When the reaction SiClF3* → SiF3* + Cl* on NiSi(111) is calculated with non-spin-polarized r2SCAN+rVV10//rev-vdW-DF2 (remark: the same calculation in rev-vdW-DF2 missed its lab check; these minima needn't be the lowest), the forward barrier from the local minimum just before the transition state is 0.472 eV and the reverse barrier from the local minimum just after the transition state is 1.415 eV.
We ran HSE06 on F on O's site next to interstitial F in monoclinic ZrO2 in P21/c (in its lowest form at each charge) (remark: not checked against measurements) and found that its lowest principal value of the elastic dipole (positive if it expands the crystal) (charge 0) is -3.2 eV, its middle principal value of the elastic dipole (positive if it expands the crystal) (charge 0) is 2.4 eV and its highest principal value of the elastic dipole (positive if it expands the crystal) (charge 0) is 4.2 eV.
When the Si_{Hf}–Si_{Hf} center in polar orthorhombic HfO₂ in Pca2₁ (ground-state configuration in each charge state) is calculated with HSE06 (remark: not checked against measurements), the relaxation volume (charge -2, Fermi level at the valence band top) is 10.2 Å³, the relaxation volume (charge -2, Fermi level at the conduction band bottom) is 7.4 Å³, the slope of the formation energy with tensile biaxial strain in the (001) plane (charge -2, Fermi level at the valence band top) is -209 meV/% and the slope of the formation energy with tensile strain under uniaxial stress along [100] (charge -2, Fermi level at the valence band top) is -67 meV/%.
When V_{Al} in NiAl in Pm3̄m is calculated with r2SCAN (remark: not checked against measurements; its lowest form is Ni vacancy plus Ni on Al's site), the binding energy (positive if they attract) (Ni vacancy and Ni on Al's site) is 0.06 eV.
When the C_{N}–P_{Si} center in beta-Si₃N₄ in P6₃/m (charge -1, spin 1/2, on the N site with 3 Si at a mean 1.74 Å, about Cs symmetry, nucleus: Si with 4 N at 1.71 to 1.75 Å, 2.91 Å from the atom with the most spin, mean of 2 alike) is calculated with DD-PBE0 on HSE06 geometries (remark: this charge is never the stable one; the isotropic part lacks core polarization), the isotropic ²⁹Si hyperfine coupling a is -12.2 MHz and the axial ²⁹Si hyperfine coupling b (A∥ = a + 2b) is -0.46 MHz.
We ran rev-vdW-DF2//r2SCAN+rVV10 on clean p(2×2) Si(100) with tilted (buckled) surface dimers and adsorbed SiCl₂ (coverage 0.85 per nm², reacted: split into SiCl (on Si) and Cl (on Si), 1 Si-Cl bond opened) (remark: the same calculation in r2SCAN+rVV10 missed its lab check; other products may be lower) and found that its reactive adsorption energy from the gas (negative if exothermic) is -2.67 eV.
When F on O's site in amorphous In-Ga-Zn oxide (In:Ga:Zn = 5:1:3) (Fermi level at the conduction band minimum, against ½F2 and ½O2) is calculated with HSE06 (relaxed in HSE06) (remark: a learned potential made the glass; not checked against measurements; some sites trap no further electrons), the standard deviation over sites of the formation energy (charge +1) is 0.45 eV.
We ran LDA on the SnS-type SnSe monolayer (at +4% strain along the armchair axis with the other axis held, in a form with the polar displacement turned along the zigzag axis, on the polar form's lattice) (remark: not checked against measurements) and found that its energy relative to the polar form is 14.62 meV per 4-atom cell.
When the gas-phase dissociative ionization e⁻ + GaEt2Cl → GaEt2⁺ + Cl + 2 e⁻ is calculated with B2GP-PLYP-D3(BJ)//ωB97X-D3(BJ) (remark: not checked against measurements), the thermochemical threshold energy at 0 K is 10.43 eV.
When the gas-phase dissociation Nb(NtBu)F⁺ → Nb(NtBu) + F⁺ is calculated with ωB97M-V//ωB97X-D3(BJ) (remark: not checked against measurements), the dissociation energy at 0 K is 16.66 eV.
We ran r2SCAN on a Zn atom (bonded to 4 O; 3.43 Å from the defect) at an O vacancy (charge 0; the missing O was bonded to 2 In and 2 Zn; nearest metals Zn at 1.6 Å, In at 2.0 Å, Zn at 2.1 Å, In at 2.3 Å and Zn at 3.4 Å) in a-InZnO (In:Zn = 1:1) (remark: such values missed their lab check; a learned potential made the glass; it may ionize in a larger cell) and found that its quadrupole coupling C_Q of ⁶⁷Zn is 22.3 MHz and its field-gradient asymmetry η is 0.84.
When a Ga atom (bonded to 4 O at 1.81 to 1.86 Å) in low-density a-InGaZnO₄ (ρ = 5.24 g/cm³) (defect-free, melt-quenched sample 5) is calculated with LAK on r2SCAN geometries (remark: such values missed their lab check; a learned potential made the glass), the quadrupole coupling C_Q of ⁷¹Ga is -14.5 MHz.
We ran PBEsol ΔSCF on r2SCAN+rVV10 geometries on a surface Zn atom (bonded to 3 O and F; 1.3 Å below the surface's top heavy atom; one of 6 alike) of fluorinated wurtzite ZnO(0001), with 5.6 bridging F per nm² (remark: its lab check passed, but had no case like this; the slab has an unscreened polarization field; its calibration, in a metal, may not carry over) and found that its core-level Zn 2p3/2 binding energy (from the vacuum level, calibrated to one measured line) is 1026.96 eV.
When the reaction of SiH(OH)₂-NHSiH₃ (SiN cluster model) with liquid water to break the Si-N bond (adduct-free direct route in pure H₂O, 3 explicit waters in addition to the reactants) is calculated with ωB97M-V/SMD//B3LYP-D4 (remark: this method missed its lab check; ωB97M-V's Si-N barriers are far below those from measured etch rates), the Gibbs energy barrier at 25 °C (largest rise from the reactants or any minimum reached first) is 82.6 kJ/mol and the log10 of the Eyring rate per bond in s⁻¹ (25 °C, in pure water) is -1.7.
We ran RPBE//r2SCAN+rVV10 on the reaction InCl3(NMe3)* + 3 H* (on O) → In vacancy holding 3 H + InCl3(NMe3)(g) at a top In atom (originally bonded to 5 O) on clean (111) surface of bixbyite In₂O₃ (surface unit cell of 1.78 nm²) (remark: not checked against measurements; a state may be metastable; the last uptake includes an O atom's return to its site) and found that its desorption energy of the etch product is 0.77 eV.
When aqueous [Au(OH)(H2O)3]²⁺ (square planar, singlet) is calculated with ωB97M-V/SMD//B3LYP-D4 with no outer waters, the HOMO energy is -11.759 eV, the LUMO energy (may be a diffuse state) is -2.206 eV, the continuum solvation energy is -1057.2 kJ/mol and the dipole moment (about the center of mass) is 8.46 D.